Calculated properties

MACE-MPA-0 (machine-learned potential) run on Al3Cu2 (P-3m1) finished: ΔH_f = -0.2 eV atom⁻¹